[HSE] FeCoPd4Si10 in C2/m: calculated electronic band gap = 0.00 eV
[GGA-PBEsol] tetragonal AuGa12PtSr2 in I4/mmm, #139, under biaxial strain of +3% in the (100) plane: atomic volume = 20.1 A^3/atom
[HSE] Ga3AlN2Sb2 in Pm: electronic density of states near the Fermi level (within about 0.2 eV) = 0.129 states/eV per atom
[GGA-PBEsol] rhombohedral Ni2Si3W in R3m, #160: E_f = -0.23 eV/atom
[r²SCAN] hexagonal Nb3O6Sn in P6_322, #182 (remark: doubtful: the average over energy may be far from the value at the Fermi level itself, and can even change the other way): electronic density of states near the Fermi level (within about 0.4 eV) = 0.438 states/eV per atom
[SevenNet-l3i5 (machine-learned potential)] orthorhombic GeNiV in Pnma, #62: atomic volume = 13.2 A^3/atom
[GGA-PBEsol] InGa4P2As3 in Imm2: E_f = -0.30 eV/atom
[r²SCAN] tetragonal Ag2MgSe4Sn in I-42m, #121, under biaxial strain of -1.5% in the (110) plane: atomic volume = 27.0 A^3/atom